First-principles data

Al-P bond breaking by acid hydrolysis (H3O⁺, aqueous) in the AlCl2(H2O)-PH2 cluster model of AlP, hydrolytic pathway, 1 M etchant, 3 added explicit waters by LC-ωPBE-D3(BJ)/SMD//B3LYP-D4 (remark: this method missed its lab check; the vibrations don't confirm a saddle; includes the metal's uptake of water; the metal may hold too few waters) -> Gibbs free energy change ΔG on going from the separated reactants to the second TS (Al–P scission) at 25 °C -63.7 kJ mol⁻¹
B(OH)2-OSi(OH)3 + HF reaction in water (B–O cleavage, borosilicate glass cluster model), 2 additional explicit H₂O, etchant at 1 mol L⁻¹, associative reaction path by ωB97M-V/SMD//B3LYP-D4 (remark: this method missed its lab check; in ωB97M-V/SMD it lies below a neighboring minimum, so is no barrier from that side) -> Gibbs free energy change from the isolated reactants to the second transition state (hydrogen transfer) at 25 °C 33.4 kJ mol⁻¹
Si–Br bond cleavage in SiH3-Br by HF2⁻ in aqueous solution, 3 additional explicit H₂O, etchant at 1 mol L⁻¹, associative reaction path by r2SCAN-D4/SMD//B3LYP-D4 (remark: this method missed its lab check; no saddle was found, so a constrained structure stands in for it) -> Gibbs free energy change ΔG on going from the separated reactants to the second TS (Si–Br scission) at 25 °C -24.1 kJ mol⁻¹
breaking of the Ge-O bond in a cluster model of GeO2, Ge(OH)3-OGe(OH)3, on reaction with H3PO4 in the aqueous phase, 6 additional explicit H₂O, etchant at 1 mol L⁻¹, associative reaction path by r2SCAN-D4/SMD//B3LYP-D4 (remark: this method missed its lab check; in ωB97M-V/SMD it lies below a neighboring minimum, so is no barrier from that side) -> Gibbs free energy change from the isolated reactants to the second transition state (hydrogen transfer) at 25 °C 12.8 kJ mol⁻¹
the aqueous cleavage of the W-O bond of WO2(OH)-OWO2OH (a cluster model of WO3) by HF with H3O⁺, 3 further explicit waters, etchant at 1 mol/L, its parts already together, a path on which the metal first binds the new group by ωB97M-V/SMD//B3LYP-D4 (remark: this method missed its lab check; no saddle was found, so a constrained structure stands in for it; includes the metal's uptake of water; the metal may hold too few waters; forms with a further bridge, which can be much lower, were left out) -> Gibbs free energy change ΔG on going from the separated reactants to the second TS (W–O scission) at 25 °C -15.5 kJ mol⁻¹
F⁻ attack, with NH4⁺, on the Si-Si bond of SiHF-Si in water, at an edge site of a ten-atom Si cluster capped with H that models a Si(100) surface, 3 extra explicit H2O, [preassociated etchant] = 1 M, associative mechanism by ωB97M-V/SMD//B3LYP-D4 (remark: this method missed its lab check; no saddle was found, so a constrained structure stands in for it; in ωB97M-V/SMD it lies below a neighboring minimum, so is no barrier from that side) -> ΔG_TS2 (Si-Si breaking, T = 25 °C, relative to the free reactants) 45.1 kJ mol⁻¹
Ga–N bond oxidation in GaCl2(H2O)-NH2 (GaN cluster model) by aqueous Br2, microsolvated by 3 additional H2O, c(etchant) = 1 mol/L, oxidation in multiple steps by r2SCAN-D4/SMD//B3LYP-D4 (remark: this method missed its lab check; the vibrations don't confirm a saddle; includes the metal's uptake of water; the metal may hold too few waters) -> ΔG_TS2 (Br-Br breaking, T = 25 °C, relative to the free reactants) 56.9 kJ mol⁻¹, Gibbs free energy of the fourth transition state (Ga-N bond cleavage) relative to the separated reactants at 25 °C 45.2 kJ mol⁻¹
Sn–O bond-breaking reaction with two HF in aqueous etching of SnO2, modeled by the Sn(OH)3-OSn(OH)3 cluster, route starting with metal binding of the new group, in 1 M pre-associated etchant with 3 extra explicit solvent waters by PBE0-D3(BJ)/SMD//B3LYP-D4 (remark: this method missed its lab check; includes the metal's uptake of water; the metal may hold too few waters; forms with a further bridge, which can be much lower, were left out) -> Gibbs energy change from the separated reactants to transition state 2 (formation of the Sn–F bond accompanied by hydrogen transfer) at 25 °C -81.8 kJ mol⁻¹
breaking of the Y-O bond in a cluster model of Y2O3, Y(OH)2(H2O)-OY(OH)2(H2O), on reaction with H3PO4 in the aqueous phase, 3 extra explicit H2O, [etchant] = 1 M, incoming ligand coordinates to the metal first by ωB97M-V/C-PCM//B3LYP-D4 (remark: this method missed its lab check; in ωB97M-V/SMD it lies below a neighboring minimum, so is no barrier from that side; includes the metal's uptake of water; the metal may hold too few waters; forms with a further bridge, which can be much lower, were left out) -> Gibbs energy change from the separated reactants to transition state 2 (formation of the Y–O bond accompanied by hydrogen transfer) at 25 °C -175.8 kJ mol⁻¹, G_rel of the 3rd TS (Y-O bond-breaking step, T = 25 °C, zero at isolated reactants) -173.2 kJ mol⁻¹
aqueous cleavage of the Si-O bond of Si(CH3)2-O in the ring Si(CH3)2O(SiH2O) (a cluster model of a low-k organosilicate) by HF with H3O⁺, 3 extra explicit H2O, [preassociated etchant] = 1 M, associative mechanism by ωB97M-V/SMD//B3LYP-D4 (remark: this method missed its lab check; in ωB97M-V/SMD it lies below a neighboring minimum, so is no barrier from that side) -> Gibbs free energy change from the isolated reactants to the second transition state (hydrogen transfer) at 25 °C 30.9 kJ mol⁻¹
the aqueous cleavage of the Si-O bond of Si(C6H5)(OH)2-OSiH3 (a cluster model of a low-k film or a silane's monolayer) by HF2⁻, 3 further explicit waters, etchant at 1 mol/L, associative path by ωB97M-V/C-PCM//B3LYP-D4 (remark: this method missed its lab check; in ωB97M-V/SMD it lies below a neighboring minimum, so is no barrier from that side) -> Gibbs free energy change from the isolated reactants to the second transition state (hydrogen transfer) at 25 °C 36.0 kJ mol⁻¹
Si-N bond scission by aqueous HF in SiF3-NHSiH3 (a model cluster for Si3N4), no further explicit waters, etchant at 1 mol/L, associative path by ωB97M-V/C-PCM//B3LYP-D4 (remark: this method missed its lab check; no saddle was found, so a constrained structure stands in for it) -> Gibbs free energy change ΔG on going from the separated reactants to the second TS (Si–N scission) at 25 °C -15.8 kJ mol⁻¹
the aqueous cleavage of the Si-H bond of Si(OSiH3)(SiH3)2-H (a cluster model of silicon's native oxide) by OH⁻ with N(CH3)4⁺, 3 further explicit waters, etchant at 1 mol/L, its parts already together, associative path by PBE0-D3(BJ)/SMD//B3LYP-D4 (remark: this method missed its lab check; no saddle was found, so a constrained structure stands in for it) -> Gibbs free energy change ΔG on going from the separated reactants to the second TS (Si–H scission) at 25 °C 35.8 kJ mol⁻¹
breaking of the Ga-P bond in a cluster model of GaP, Ga(OH)2(H2O)-PH2, on reaction with H3PO4 in the aqueous phase, 3 extra explicit H2O, [etchant] = 1 M, incoming ligand coordinates to the metal first by r2SCAN-D4/SMD//B3LYP-D4 (remark: this method missed its lab check; includes the metal's uptake of water; the metal may hold too few waters) -> Gibbs free energy change from the isolated reactants to the second transition state (hydrogen transfer) at 25 °C 3.5 kJ mol⁻¹
aqueous reaction of the OH⁻ ion with B(OH)2-OSi(OH)3 (a model cluster for borosilicate glass) that breaks the B–O bond, 2 additional explicit H₂O, etchant at 1 mol L⁻¹, associative reaction path by LC-ωPBE-D3(BJ)/SMD//B3LYP-D4 (remark: this method missed its lab check; in ωB97M-V/SMD it lies below a neighboring minimum, so is no barrier from that side) -> relative Gibbs energy of TS2 (2 H transfers, 25 °C, separated reactants = 0) 0.8 kJ mol⁻¹
Si-Si scission by HF2⁻(aq) (Si model cluster: SiH2(SiH3)-SiH3), 6 additional explicit H₂O, etchant at 1 mol L⁻¹, associative reaction path by ωB97M-V/SMD//B3LYP-D4 (remark: this method missed its lab check; no saddle was found, so a constrained structure stands in for it) -> Gibbs energy ΔG of the second TS (silicon–silicon bond cleavage and hydrogen transfer) relative to the separate reactants at 25 °C 109.1 kJ mol⁻¹, ΔG‡ of TS3 for Si–F formation with H transfer at 25 °C, measured from the separated reactants 111.5 kJ mol⁻¹